{"compound": "In₂GaBi₃", "space_group": "C222", "system": "+0.8% biaxial strain in the (100) plane", "method": "PBEsol", "longest In–X distance (X = first-shell neighbor) [Å]": 3.847, "perpendicular strain ε_⊥ along the (100) normal [%]": -0.588}
{"compound": "In4AlSb5", "space_group": "Imm2", "system": "at 1 GPa", "method": "PBEsol", "longest In–X distance (X = first-shell neighbor) [Å]": 2.808, "dilatation ΔV/V [%]": -2.190}
{"compound": "InGaP₂", "space_group": "Pmn2₁", "system": "+1% uniaxial strain along [100]", "method": "PBEsol", "longest In–X distance (X = first-shell neighbor) [Å]": 2.546, "avg. transverse strain ε_T [%]": -0.251}
{"compound": "YSc₂InN₄", "space_group": "P2/m", "system": "+1% uniaxial strain along [001]", "method": "PBE", "longest In–X distance (X = first-shell neighbor) [Å]": 2.449, "avg. transverse strain ε_T [%]": -0.213}
{"compound": "Fe₃Co₆InAl₂", "space_group": "Immm", "system": "-2.4% biaxial strain in the (001) plane", "method": "PBEsol", "longest In–X distance (X = first-shell neighbor) [Å]": 2.849, "perpendicular strain ε_⊥ along the (001) normal [%]": 1.657}
{"compound": "InSn", "space_group": "Cmme", "method": "PBE", "longest In–X distance (X = first-shell neighbor) [Å]": 3.531}
{"compound": "In3Ga3N4Sb2", "space_group": "Cm", "system": "+1.5% biaxial strain in the (100) plane", "method": "PBEsol", "longest In–X distance (X = first-shell neighbor) [Å]": 2.229, "perpendicular strain ε_⊥ along the (100) normal [%]": -1.185}
{"compound": "indium(I) chloride", "space_group": "Cmcm", "system": "+2.4% uniaxial strain along [010]", "method": "PBEsol", "longest In–X distance (X = first-shell neighbor) [Å]": 3.414, "avg. transverse strain ε_T [%]": -0.627}
{"compound": "InB₃N₃As", "space_group": "Pmm2", "system": "at 0.5 GPa", "method": "PBE+D3(BJ)", "longest In–X distance (X = first-shell neighbor) [Å]": 2.214, "dilatation ΔV/V [%]": -3.449}
{"compound": "InAlS₃", "space_group": "Cm", "system": "-2% uniaxial strain along [010]", "method": "PBE+D3(BJ)", "longest In–X distance (X = first-shell neighbor) [Å]": 2.671, "avg. transverse strain ε_T [%]": 0.383}
{"compound": "InGa₂PSb₂", "space_group": "Imm2", "system": "+2.4% uniaxial strain along [100]", "method": "PBEsol", "longest In–X distance (X = first-shell neighbor) [Å]": 2.782, "avg. transverse strain ε_T [%]": -0.618}
{"compound": "Al₅InAs₃P₃", "space_group": "P1", "system": "+3.6% uniaxial strain along [100]", "method": "PBEsol", "longest In–X distance (X = first-shell neighbor) [Å]": 2.629, "avg. transverse strain ε_T [%]": -0.913}
{"compound": "InGa₃O₆", "space_group": "Cm", "system": "at 9 GPa", "method": "PBEsol", "longest In–X distance (X = first-shell neighbor) [Å]": 2.344, "dilatation ΔV/V [%]": -10.94}
{"compound": "In₄S₃Se₃", "space_group": "P2/m", "system": "+1.5% biaxial strain in the (001) plane", "method": "r²SCAN+D3(BJ)", "longest In–X distance (X = first-shell neighbor) [Å]": 2.934, "perpendicular strain ε_⊥ along the (001) normal [%]": -1.166}
{"compound": "Y₂ScInN₄", "space_group": "P2/m", "system": "-0.5% biaxial strain in the (010) plane", "method": "PBEsol", "longest In–X distance (X = first-shell neighbor) [Å]": 2.396, "perpendicular strain ε_⊥ along the (010) normal [%]": 0.287}
{"compound": "Pt₃In₃Sn₂", "space_group": "Pmm2", "system": "+1% biaxial strain in the (100) plane", "method": "PBE", "remark": "doubtful: the k-mesh, or the interpolation on it, may be too coarse", "longest In–X distance (X = first-shell neighbor) [Å]": 3.228, "perpendicular strain ε_⊥ along the (100) normal [%]": -0.830}